Calculated properties

the gas-phase protolysis ZrCl4 + CH3CH(CH3)OH → Zr(CH3CH(CH3)O)Cl3 + HCl was studied in CCSD(T)//ωB97X-D3(BJ) (remark: the same calculation in ωB97M-V missed its lab check on activation energies; its basis overbinds saddles with such heavy atoms, so the barrier is probably too low), where its singlet TS enthalpy relative to isolated reactants (T = 298 K) equals -10.6 kJ/mol.

Vacancy-mediated magnesium diffusion in titanium silicide (Ti$_{5}$Si$_{3}$) (P6$_{3}$/mcm, no. 193) (on Ti's site, paired with a vacancy of Ti) was studied in optB86b-vdW on r2SCAN geometries (remark: the same calculation in r2SCAN missed its lab check; a structure wasn't relaxed in its final electronic state), where its E$_{a}$ for diffusion at constant c$_{v}$ equals 2.60 eV.